Calculated properties

cubic LaBa2AsO6 [Fm-3m, #225], at 300 K; r²SCAN; cubic forces at classical thermal displacements percent of harmonic: 12; four phonon percent of heat carrying phonons scattering: 19; tunnelling percent of conductivity: 7